Simulation summary

rev-vdW-DF2//r2SCAN+rVV10 gives HNMe2 adsorbed on amorphous SiO2 with 4.1 Si-CH3 per nm² (coverage 0.69 per nm², intact) (remark: not checked against measurements; one small patch, and a learned potential made the glass) an adsorption energy (negative if bound) of -0.48 eV.
HSE06 on r2SCAN+rVV10 geometries predicts that antipolar orthorhombic (Pbca) ZrO2 doped with 9.38 cat.% Cd, charge-compensated by oxygen vacancies on 4.69% of the O sites (stress-free, one quasi-random Zr29Cd3O61 cell) (remark: not checked against measurements; the polar phase is strongly distorted) has an energy relative to the polar Pca21 phase of -19.2 meV per formula unit.
r²SCAN predicts that a Zn atom (neighbours O at 1.85, 1.93, 2.02 and 2.07 Å; nearest metal Ga at 2.93 Å) in amorphous InGaZnO4 (defect-free, quenched sample 4) (remark: not checked against measurements; a learned potential made the glass) has an initial-state Zn 1s binding-energy shift (relative to its element's mean in the defect-free film) of -0.06 eV.
r2SCAN ΔSCF predicts that Nb on Al's site in alpha-Al2O3 (R-3c) (charge +2, atom: Al with 6 O at 1.81 to 2.06 Å, 2.8 Å from the defect) (remark: such values missed their lab check, which had only other elements) has a core-level Al 2p binding-energy shift (relative to the perfect crystal) of 1.02 eV, an initial-state part of the Al 2p shift (relative to the perfect crystal) of 1.05 eV and a final-state (screening) part of the Al 2p shift (relative to the perfect crystal) of -0.03 eV.
r²SCAN gives F occupying the oxygen site in amorphous 1:2:1 In-Ga-Zn oxide (charge -1, as a fluoride ion, with two electrons trapped near it, with F bonded to Ga at 1.82 Å, In at 2.56 Å) (remark: a learned potential made the glass; in a larger cell the conduction band may take its electrons) a highest harmonic wavenumber of the defect's atoms, with the host held of 496 cm-1 and a Bader charge of that F of -0.80 e.
transition-state theory on optB88-vdW//r2SCAN+rVV10 predicts that the reaction Ru(EtCp)2 → C14H17Ru* + H* (by C-H scission; Ru(EtCp)2 = bis(ethylcyclopentadienyl)ruthenium) at a full inhibitor layer of hexafluoroacetylacetone (enol) (bound by Hhfac → C5HO2F6* + ½ H2; 2.5 per nm²), less one molecule per cell, on bare Ru(0001) (1.57 nm² cell, gas at 10 Pa) (remark: not checked against measurements; assumes that the H is carried off; with estimated vibrations) has a log10 of the net rate per site in s⁻¹, ignoring competing reactions (150 °C) of 4.2, a log10 of the net rate per site in s⁻¹, ignoring competing reactions (250 °C) of 4.1 and a log10 of the net rate per site in s⁻¹, ignoring competing reactions (350 °C) of 4.1.
PBE0-D3(BJ)//ωB97X-D3(BJ) gives the gas-phase dissociative ionization e⁻ + SnH2(vinyl) → SnH2⁺ (as loosely held pieces) + C2H3 + 2 e⁻ (remark: not checked against measurements) a thermochemical threshold energy at 0 K of 9.84 eV.
r²SCAN predicts that near-interface oxygen vacancy in a-Al2O3/a-InGaZn4O7 (5.0 Å into the amorphous InGaZn4O7 from interface 2, at a site bonded to 1 Ga + 3 In + 1 Zn) (remark: one site in one model; one charge is only metastable; the glass itself may hold the carrier; the same calculation in HSE06 missed its lab check) has a transition level above valence band of amorphous InGaZn4O7 (+1/0) of 1.40 eV.
HSE predicts that an arsenic interstitial in ordered GeSe0.75S0.25 (P-1) (an ordered alloy) (remark: a lower state may be missing; a charge may not be stable; a further charge may be stable; this method missed its lab check) has a highest stable charge of 3 e.
r2SCAN with HSE06 band edges predicts that interstitial Cl in zinc-blende AlP (F-43m) (remark: a lower state may be missing) has a highest stable charge of 1 e and a lowest stable charge of -1 e.
PBEsol on HSE06 geometries predicts that a vacancy of In next to interstitial H in bixbyite In2O3 (Ia-3) (charge -1, spin 1/2, on the In site with 6 O at a mean 2.19 Å, about C1 symmetry, nucleus: O with 1 H at 2.05 Å and 3 In at 2.14 to 2.15 Å, 2.98 Å from the atom with the most spin) (remark: this charge is never the stable one) has an isotropic ¹⁷O hyperfine coupling a of -3.32 MHz, an axial ¹⁷O hyperfine coupling b (A∥ = a + 2b) of -9.46 MHz, a quadrupole coupling eQVzz/h of ¹⁷O of 2.45 MHz and a net spin on the atom (in its Voronoi cell) of 0.060 electrons.
ωB97X-D3(BJ) gives the pre-reactive complex of the abstraction WF6 + SiCl3 → WF5 + SiCl3F in the gas phase (doublet) a W-F distance (bond that the reaction breaks) of 1.84 Å, a W-F Mayer bond order (bond that the reaction breaks) of 1.05, a Si-F distance (bond that the reaction forms) of 3.25 Å and a Si-F Mayer bond order (bond that the reaction forms) of 0.00.
HSE06 on r2SCAN geometries predicts that a Zn atom (bonded to 5 O; 3.03 Å from the defect) at interstitial H (charge +1; as a hydroxyl; nearest metals Ga at 2.5 Å, Zn at 2.6 Å, Zn at 2.6 Å, Ga at 2.7 Å and In at 2.7 Å) in a-In–Ga–Zn–O with cation ratio In:Ga:Zn = 1:1:2 (remark: such values missed their lab check; a learned potential made the glass) has a quadrupole coupling C_Q of ⁶⁷Zn of -34.8 MHz.
r2SCAN+rVV10 predicts that B substituting for Si at the coincidence interface of Si-terminated CoSi2(111) with two sheets of graphene (most stable site, one solute atom per 1.10 nm², matched at 3:7 surface cells, rotated by 10.9°, graphene strained by 0.1% and 0.1%) (remark: an idealized interface, with no sites tried inside the graphene) has a shortest B-Co distance from the solute of 1.99 Å, a shortest B-Si distance from the solute of 2.26 Å, a Bader charge of the B solute of -0.33 e and a Voronoi volume of the B solute of 10.4 Å³.
harmonic transition-state theory on optB88-vdW//rev-vdW-DF2 predicts that TaF3(ads) → TaF2(ads) + F(ads) on Si-terminated TaSi2(10-12) (remark: the same calculation in rev-vdW-DF2 missed its lab check on barriers) has a log10 of the forward rate constant in s⁻¹ (200 °C) of 7.6, a log10 of the forward rate constant in s⁻¹ (300 °C) of 8.6, a log10 of the forward rate constant in s⁻¹ (400 °C) of 9.3, a log10 of the backward rate constant in s⁻¹ (300 °C, per site at unit coverages) of 6.8 and a log10 of the reaction probability per collision from the gas (300 °C) of 0.0.
r2SCAN-D4//ωB97X-D3(BJ) predicts that the gas-phase protolysis Ir(MeCp)(chd) + N2H4 → Ir(NH2NH)(chd) + MeCpH (MeCpH: 1-methylcyclopentadiene, chd: 1,3-cyclohexadiene) (remark: the same calculation in ωB97M-V missed its lab check on activation energies; the saddle lies below the separated products) has an activation enthalpy at 298 K (from separated reactants, singlet path) of 111.7 kJ/mol.
HSE06 ΔSCF on r2SCAN+rVV10 geometries gives an S atom (in CH3O3S, which has no bond to the surface; bonded to 3 O and C; accepting an H bond from N) of reacted MeSO3H (split into CH3O3S (with no bond to the surface) and H (on N)) on β-Si3N4 (0001) facet functionalized with NH2 at 6.0/nm² and NH at 6.0/nm² (coverage 0.67 per nm²) (remark: its lab check passed, but had no case like this; other products may be lower) a core-level S 2p3/2 binding energy (from the vacuum level of the adsorbate-free surface, calibrated to one measured line) of 171.93 eV.
harmonic transition-state theory on optB88-vdW//rev-vdW-DF2 predicts that the surface reaction SiClI* → SiCl* + I* on the Si-terminated PtSi(011) surface (axes b < a < c) (remark: the same calculation in rev-vdW-DF2 missed its lab check on barriers) has a log10 of the forward rate constant in s⁻¹ (200 °C) of 11.5, a log10 of the forward rate constant in s⁻¹ (300 °C) of 11.7, a log10 of the forward rate constant in s⁻¹ (400 °C) of 11.8 and a log10 of the backward rate constant in s⁻¹ (300 °C, per site at unit coverages) of 7.7.
a mean-field microkinetic model on optB88-vdW//rev-vdW-DF2 (worse than guessing on published processes) predicts that the IrF6/H2O thermal ALD process for Ir on Ir(111) (doses: 10 Pa for 2 s then 100 Pa for 10 s, with 5 s purges) (remark: this model missed its lab check; no growth of Ir, with solid IrO2 favoured; that may be false, as this functional puts deposition too far uphill) has a net Ir growth per cycle (100 °C) of 0.00 atoms/nm², a net Ir growth per cycle (200 °C) of 0.00 atoms/nm² and a net Ir growth per cycle (300 °C) of 0.00 atoms/nm².
HSE06 at r2SCAN's lattice gives a complex of a carbon-on-oxygen substitution and a hydrogen interstitial in beta-gallium oxide (charge -1, at a 3-fold site of O, Cs symmetry, local vibrational mode: the 2nd highest of 4, a bend or wag of H across its bond to C) a harmonic wavenumber of 945 cm-1.
ωB97M-V//ωB97X-D3(BJ) gives the Zn(CF3) + H⁻ channel of DEA to gaseous ZnH(CF3) (remark: not checked against measurements) a thermochemical threshold energy at 0 K of 2.62 eV.
scalar-relativistic r2SCAN predicts that a pair of neutral He and Cs atoms in vacuum (lowest electronic state found, positive if the Cs end is positive) has a dipole moment (0.8 Å apart) of 1.41 D, a dipole moment (0.9 Å apart) of 2.23 D, a dipole moment (1 Å apart) of 2.71 D, a dipole moment (1.1 Å apart) of 2.94 D, a dipole moment (1.2 Å apart) of 2.93 D and a dipole moment (1.3 Å apart) of 2.70 D.
HSE gives interstitial O in a stack of monoclinic HfO2(010) between W(110) electrodes with 5.6 more O per nm² (3.5 Å inside the electrode from interface 1, 9.4×10¹³ per cm²) (remark: one site in one model; includes a wider rearrangement of the stack; only its sign was checked against measurements) a shift of the electron barrier (positive if the effective work function rises) of 0.01 eV.
ωB97M-V/C-PCM//B3LYP-D4 predicts that Y–O bond cleavage in Y(OH)F(H2O)-OY(OH)2(H2O) (a cluster model of Y2O3) by H2O2 in aqueous solution with the reagent's O–O bond left intact (3 further explicit waters, etchant at 1 mol/L, a path on which the metal first binds the new group) (remark: this method missed its lab check; includes the metal's uptake of water; the metal may hold too few waters; forms with a further bridge, which can be much lower, were left out) has a Gibbs energy of the reactant complex relative to the separated reactants (25 °C) of -87.0 kJ/mol, a Gibbs energy of the first transition state relative to the separated reactants (Y-O forms and H transfer, 25 °C) of -70.7 kJ/mol, a Gibbs energy of the intermediate relative to the separated reactants (with the bond whole and a new group other than water on the metal, 25 °C) of -133.9 kJ/mol, a Gibbs energy of the second transition state relative to the separated reactants (Y-O breaks, 25 °C) of -77.2 kJ/mol and a Gibbs energy of the product complex relative to the separated reactants (25 °C) of -58.1 kJ/mol.
harmonic transition-state theory on r2SCAN+rVV10//rev-vdW-DF2 gives the decomposition of surface-bound SiH3N(CH3)2 to surface-bound N(CH3)2 and SiH3 on silicon-terminated NiSi2(111) (remark: the same calculation in rev-vdW-DF2 missed its lab check on barriers; only an estimate, as no saddle converged) a log10 of the forward rate constant in s⁻¹ (200 °C) of 8.9, a log10 of the forward rate constant in s⁻¹ (300 °C) of 9.5, a log10 of the forward rate constant in s⁻¹ (400 °C) of 10.0, a log10 of the backward rate constant in s⁻¹ (300 °C, per site at unit coverages) of 2.6 and a log10 of the reaction probability per collision from the gas (300 °C) of -0.3.
HSE gives LaOs4B4 (P42/n) (r2SCAN structure) a product ρλ of resistivity and mean free path (constant mean free path, along a) of 22.5 ×10⁻¹⁶ Ω m², a product ρλ of resistivity and mean free path (constant mean free path, along c) of 17.9 ×10⁻¹⁶ Ω m² and a product ρλ of resistivity and mean free path (constant mean free path, from the conductivity's mean over directions) of 20.7 ×10⁻¹⁶ Ω m².
PBE0-D3(BJ)//ωB97X-D3(BJ) gives the gas-phase bond fission of IrO2I yielding IrOI + O (remark: not checked against measurements; includes a large, rough spin-orbit shift; a ground state's spin is unsure) a bond dissociation energy at 0 K of 5.09 eV.
r2SCAN-D4//ωB97X-D3(BJ) gives the gas-phase oxidative addition RhCp + HI → RhHCpI (remark: the same calculation in ωB97M-V missed its lab check on transition metals' reaction enthalpies) a reaction enthalpy at 298 K of -265.7 kJ/mol.
RPBE on r2SCAN geometries gives Co impurity in molybdenum monocarbide (P-6m2) (rich limits set by the pure elements or spontaneous vacancies, ignoring other compounds) (remark: not checked against measurements) an equilibrium activation energy of diffusion as an interstitial, from its most stable site (Mo-rich) of 4.75 eV and an equilibrium activation energy of diffusion as an interstitial, from its most stable site (C-rich) of 5.11 eV.
r2SCAN+rVV10 predicts that monoclinic (P21/c) HfO2 with Al on 6.25% of the cation sites and compensating vacancies on 1.56% of the O sites (stress-free, one quasi-random Hf30Al2O63 cell) has a density of 9.788 g/cm³ and an effective polar phonon frequency of 346 cm-1.
ωB97M-V/C-PCM//B3LYP-D4 gives Zr–N bond cleavage in Zr(OH)3-NHZr(OH)3 (a cluster model of an oxidized zirconium nitride surface) by H3PO4 in aqueous solution (3 further explicit waters, etchant at 1 mol/L, a path on which the metal first binds the new group) (remark: this method missed its lab check; includes the metal's uptake of water; the metal may hold too few waters; forms with a further bridge, which can be much lower, were left out) a Gibbs energy of the reactant complex relative to the separated reactants (25 °C) of -185.2 kJ/mol, a Gibbs energy of the first transition state relative to the separated reactants (Zr-O forms, 25 °C) of -199.7 kJ/mol, a Gibbs energy of the intermediate relative to the separated reactants (with the bond whole and a new group other than water on the metal, 25 °C) of -238.0 kJ/mol and a Gibbs energy of the product complex relative to the separated reactants (25 °C) of -265.2 kJ/mol.
scalar-relativistic r2SCAN predicts that a pair of neutral He and Ag atoms in vacuum (lowest electronic state found, classical scattering by the repulsive part of the potential, by centre-of-mass energy) (remark: not checked against measurements) has a momentum-transfer cross section (at 100 eV) of 1.57 Å², a momentum-transfer cross section (at 300 eV) of 0.804 Å², a momentum-transfer cross section (at 1000 eV) of 0.341 Å² and a momentum-transfer cross section (at 3000 eV) of 0.124 Å².